DFT results

formula & space group & functional & shear modulus [GPa] & Young's modulus [GPa] \\
\hline
NaNiIO6 & P312 & r²SCAN+U & 41 & 102 \\